DFT results

| Formula | Space group | Functional | Result | experimental value |
|---|---|---|---|---|
| wurtzite-stannite Cu2CdGeS4 | Pmn21, orthorhombic | HSE06 | calculated smallest direct gap 1.67 eV; calculated SOC-corrected band gap 1.67 eV | band gap 2.05 eV (orthorhombic) |
| Fe7Ni5 | P4/mmm, tetragonal | r2SCAN | E_f -0.1 eV per atom | - |
| CrCd4In7Sn4As16 | I-4, tetragonal | r2SCAN+rVV10 | E_f -0.2 eV per atom | - |
| MgB12C2 | Imma | r2SCAN+rVV10 | compression modulus 236 GPa | - |
| MnGa7Al24N32 (-111) surface | Cm, monoclinic | r2SCAN | E_surf 2.3 J m-2 | - |
| Rb4MgF6 | R-3c, rhombohedral | r2SCAN+rVV10 | theoretical density 3.96 g/cm3; energy relative to competing phases 30 meV atom⁻¹; cohesive energy (E_coh) 4.16 eV per atom | - |
| VAl | Cmmm, orthorhombic | r2SCAN | theoretical density 4.45 g/cm3; cohesive energy (E_coh) 4.44 eV per atom; electronic density of states at the Fermi level N(E_F) 0.37 per eV per atom | - |
| polar orthorhombic ZrO2 | - | G0W0 from r2SCAN | calculated E_g,dir − E_g (G0W0, no excitonic effects) 0.15 eV | - |